First-principles data

We ran r²SCAN-L on Sn$_{2}$BiSbSe$_{2}$S$_{3}$ [Cm] (remark: doubtful: it includes the strain energy of another functional's geometry) and found that its mixing energy relative to Sn$_{2}$BiSbSe$_{5}$ and Sn$_{2}$BiSbS$_{5}$ in the Cm structure is 1.727 meV atom⁻¹.